Calculated properties

Q: What does GGA-PBEsol give for Zn diffusion along the Cu(111)/N-terminated WC-type TaN(0001) coincidence interface (periodic interface cell with 4:3 surface cells, 30° between the lattices, TaN strain -0.6% × -0.6%) (remark: the same calculation in r2SCAN missed its lab check; an idealized interface)?
A: The energy of the substitutional Zn above the most stable state of Zn there is 0.00 eV and the energy of the pair of substitutional Zn and a vacancy on Cu sites above the most stable state of Zn there is 0.38 eV.